[r2SCAN+rVV10 with HSE06 band edges] In4Sn3O12 (01-1)/zirconium disulfide (0001): valence band discontinuity ΔE_v (positive if higher in In4Sn3O12) = -1.16 eV, conduction band discontinuity ΔE_c (positive if higher in In4Sn3O12) = -0.0552 eV
[r2SCAN+rVV10 with HSE06 band edges] cubic germanium telluride (100)/neodymium disulfide (100) (remark: 4f levels left out): valence band discontinuity ΔE_v (positive if higher in GeTe) = 1.10 eV, conduction band discontinuity ΔE_c (positive if higher in GeTe) = 0.366 eV
[r2SCAN+rVV10 with HSE06 band edges] titanium trisulfide (001)/AgLaOS (102): valence band discontinuity ΔE_v (positive if higher in TiS3) = -0.216 eV, conduction band discontinuity ΔE_c (positive if higher in TiS3) = -1.52 eV
[r2SCAN+rVV10 with HSE06 band edges] strontium oxide (100)/bismuth germanate (100): valence band discontinuity ΔE_v (positive if higher in SrO) = 1.06 eV, conduction band discontinuity ΔE_c (positive if higher in SrO) = 1.26 eV
[r2SCAN+rVV10 with HSE06 band edges] CsCuO (110)/molybdenum diselenide (0001): valence band discontinuity ΔE_v (positive if higher in CsCuO) = 0.723 eV, conduction band discontinuity ΔE_c (positive if higher in CsCuO) = 1.51 eV
[r2SCAN+rVV10 with HSE06 band edges] barium orthostannate (001)/Ge2As2Te5 (0001): valence band discontinuity ΔE_v (positive if higher in Ba2SnO4) = -0.856 eV, conduction band discontinuity ΔE_c (positive if higher in Ba2SnO4) = 3.11 eV
[r2SCAN+rVV10 with HSE06 band edges] silver indium selenide (110)/trigonal silica (01-11), fit 2: valence band discontinuity ΔE_v (positive if higher in AgInSe2) = 3.20 eV, conduction band discontinuity ΔE_c (positive if higher in AgInSe2) = -3.78 eV
[r2SCAN+rVV10 with HSE06 band edges] lanthanum oxyfluoride (001)/molybdenum diselenide (0001): valence band discontinuity ΔE_v (positive if higher in LaOF) = -1.14 eV, conduction band discontinuity ΔE_c (positive if higher in LaOF) = 3.85 eV